Simulation summary

A neutral P vacancy in UPS [P4/nmm] (24-atom cell) was studied in r2SCAN, where its density of electronic states g(E) within roughly 0.4 eV on either side of the Fermi level equals 0.891 states/eV per atom, its spin polarization near EF equals 70.79 % and its largest on-site spin moment equals 2.285 Bohr magnetons.
The (110) surface plane of TaCu2Al [#123] (4.0 Å thick) was studied in TM, where its WF equals 4.29 eV.
Within PBEsol, a neutral Pd-on-Rh antisite in RhPd2In4 [I4/mmm] (28-atom cell, from the pure elements) is found to have an E_form of -0.19 eV.
Au substituting for Ag in TiMo5IrAg [Pmm2] (1 in 4) was studied in r2SCAN+rVV10+SOC, where its substitutional energy equals -1.14 eV.